Computed values

1. TiN(111), with a full layer of NH in the places of the next N versus amorphous HfO2 with 6.7 OH per nm², initial uptake of MoO2Cl2 with no inhibitor, precursor gas at 10 Pa: transition-state theory on rev-vdW-DF2//r2SCAN+rVV10 (no better than guessing on published processes) (remark: this method missed its lab check on sticking probabilities; first steps on ideal surfaces, not a film's selectivity; one patch of a glass that a learned potential made; the limits are for a further step that takes 1 s or no time; this approach missed its lab check on selectivity) lower limit of log10 of the uptake rate on NH-covered TiN over that on HfO2 (250 °C) -7.1, lower limit of log10 of the uptake rate on NH-covered TiN over that on HfO2 (400 °C) -6.4, lower limit of log10 of the uptake rate on NH-covered TiN over that on HfO2 (550 °C) -5.7, upper limit of log10 of the uptake rate on NH-covered TiN over that on HfO2 (250 °C) -4.0, upper limit of log10 of the uptake rate on NH-covered TiN over that on HfO2 (400 °C) -3.9, upper limit of log10 of the uptake rate on NH-covered TiN over that on HfO2 (550 °C) -3.5